DFT results

Calculations on orthorhombic Cu₂PtNi [No. 47] (fixed Ru₂PtNi cell) with DFT-LDA yield a net moment of 0.00 μB/atom.
Calculations on hexagonal Co₂Si [No. 189] with LDA+SOC yield a net moment of 0.45 μB/atom.
Calculations on Y2ZnIn [P4/mmm] (-2.4% uniaxial strain along [001]) with MS0 yield a density of states within about 0.2 eV of the Fermi level of 0.659 states/eV per atom, a mean Fermi velocity of 3.571 10⁵ m/s, an energy relative to the unstrained cell of 3.256 meV/atom and a uniaxial stress, positive in tension of -1.707 GPa.
With GGA-PBEsol, we obtain for Ba2AlNbO6 [Fm-3m] (+1% uniaxial strain along [111]) (remark: without LO-TO splitting) a top optical phonon of 753 cm-1.
With OFR2, we obtain for orthorhombic MnCoIrSn [No. 47] a volume of 14.4 Å³/atom.
Calculations on pyrite-type CdO₂ (-2.4% biaxial strain parallel to (110)) with r²SCAN yield a volume of 12.3 Å³/atom.
Calculations on tetragonal Ag₂AlBS₄ [No. 82] with vdW-DF-cx yield a mean electron mass of 0.23 m_e.
Calculations on tetragonal Rh₂IrAl₃ [No. 123] with r²SCAN yield a phonon-limited resistivity at 300 K of 4.9 μΩ cm.
Calculations on rhombohedral BaCu₂Ni [No. 160] with PET-OMat-S (machine-learned potential) (remark: without LO-TO splitting) yield a top optical phonon of 231 cm-1.
With r²SCAN, we obtain for orthorhombic GaAlBSb₃ [No. 44] a calculated band gap of 0.22 eV.
With r²SCAN, we obtain for tetragonal Ga₂AlPAs₂ [No. 119] (+1.6% biaxial strain parallel to (001)) an energy relative to the unstrained cell of 4.309 meV/atom and a mean in-plane stress, positive in tension of 1.998 GPa.
Calculations on orthorhombic YScAg₂S₄ [No. 35] with GGA-PBEsol yield a hole mass (harmonic mean over directions) of 0.569 m_e, a shear modulus (Hill average) of 35.73 GPa, a Young's modulus (Hill average) of 92.51 GPa, a highest zone-centre vibration of the computed cell of 319.7 cm⁻¹, an energy of mixing from YAgS2 and ScAgS2 in the P-421m structure of 3.179 meV/atom and a Poisson's ratio (Hill average) of 0.295.